First-principles data

## amorphous InGaZnO4, O atom (bonded to 1 In and 2 Ga at 1.85 to 2.16 Å), defect-free, quenched sample 1
HSE06 on r²SCAN geometries results
remark: such values missed their lab check; a learned potential made the glass
¹⁷O quadrupolar coupling constant C_Q: 5.35 MHz